Simulation summary

According to LDA, trigonal BiInSe (P3m1) has an average DOS within approximately ±0.4 eV of the Fermi level of 0.549 states/eV per atom.